First-principles data

RPBE//r2SCAN+rVV10 predicts that the reaction HfH2* + F* + H2(g) → HfH3* + HF(g) at a top Hf atom (originally bonded to 5 F and 1 O) on amorphous HfO₂ with 6.7×10¹⁴ F atoms/cm² (1.19 nm² supercell) (remark: not checked against measurements; one patch of a glass that a learned potential made; the surface is metastable, as it has a lower form) has a ΔE_uptake of the ligand of 1.76 eV.

r2SCAN+rVV10 gives the reaction AlBr2* + F* + SiBr4(g) → AlBr3* + SiFBr3(g) at a top Al atom (originally bonded to 3 O and 3 F) on fluorinated α-Al2O3(0001), with 15.3 F per nm² (1.37 nm² cell) (remark: not checked against measurements; a state may be metastable) a ΔE_uptake of the ligand of 0.72 eV.

HSE06-D3(BJ)//r2SCAN+rVV10 predicts that the reaction Al* + TMEDA(g) → Al(TMEDA)* (TMEDA = tetramethylethylenediamine) at the added Al atom (originally bonded to 5 F) on α-AlF₃(01-12) with an added AlF₃ monomer (1.92 nm² supercell) (remark: not checked against measurements) has a ΔE_uptake of the ligand of -2.63 eV.